Calculated properties

PdAgZn2(110) surface (space group Fm-3m), slab thickness = 10.8 Å / HISS / density of states within about 0.2 eV of the Fermi energy 0.271 states/eV per atom
SrTi2O5 (space group C2), V_Ti^{×} (site 3 of 3), supercell size: 48 atoms / BEEF-vdW (remark: doubtful: the moment doesn't fit the electron count, so bands are partly filled on this k-mesh) / theoretical largest E_g near the Fermi energy 1.746 eV / theoretical ε(lowest unoccupied) − ε(highest occupied) 0.000 eV
Fe2S3N (space group Pm) / r2SCAN / magnetic moment 0.16 μ_B/atom
NiAs-type SnCu, As_Cu, 1/16 substitution / r2SCAN / substitution energy 0.87 eV
Pd3Tl2SeS (space group R3m) / r2SCAN / theoretical E_gap 0.00 eV
ZrTiTe2Se2 (space group P2/m) / HSE06+D3(BJ) / theoretical E_gap 0.00 eV
HfZr4Ag(110) surface (space group P4/mmm), slab thickness = 8.8 Å / HSE06 / theoretical E_gap 0.00 eV
Ba2CaLaTe4 (space group P2/m) / r2SCAN / ΔE_f -1.97 eV per atom